Simulation summary

compound, space group, case, functional, remark, result
Ag2Se, #225, -, DFT (PBE), without LO-TO splitting, highest zone-center phonon frequency 68 cm⁻¹
Se6TaTe2W3, #25, -, DFT-LDA, doubtful, density of states within about 0.4 eV of the Fermi level 0.278 states/eV per atom
AlAsInP, #25, +1.2% (001) biaxial strain, DFT (PBE), -, volume 25.1 Å³ per atom
C3Nb4Si MAX phase, -, uniaxial strain ε = -2% along [0001], DFT (PBEsol), -, "uniaxial stress, positive in tension -4.535 GPa"
C8Ta4W3Zr, #160, -, DFT (PBEsol), -, lattice constant a 3.136 Å; lattice constant c 61.38 Å; density 13.94 g/cm³; mean distance to the nearest neighbour 2.199 Å; shortest distance from W to its first shell of neighbours 2.166 Å; longest distance from W to its first shell of neighbours 2.214 Å
alarsite (AlAsO4), -, "(0001) plane strained biaxially by +4.5%, remaining dimensions unchanged", SevenNet-l3i5+D3(BJ) (machine-learned potential), -, "energy relative to the unstrained cell 11.78 meV/atom; mean in-plane stress, positive in tension 2.791 GPa"
ordered Ge0.5Si0.5O2, #150, -, DFT (PBE), -, volume 17.2 Å³ per atom
MoN2V, #194, -, HSE06 hybrid DFT, -, calculated band gap 0.00 eV